DFT results

GGA-PBEsol predicts that Ba substituting for La in La2Au3GaAl4 in C222 (1 in 6) has an electronic density of states near the Fermi level (within about 0.4 eV) of 0.475 states/eV per atom.
GGA-PBEsol predicts that As incorporated on the Ga sublattice in GaCoMn₂ in F4̄3m (1 out of 8) (remark: doubtful) has an electronic density of states near the Fermi level (within about 0.4 eV) of 0.609 states/eV per atom, a spin polarization around the Fermi energy of 49.66 %, a net magnetic moment of the simulation cell (spin only) of 18.04 Bohr magnetons and a maximum local spin moment of 2.606 Bohr magnetons.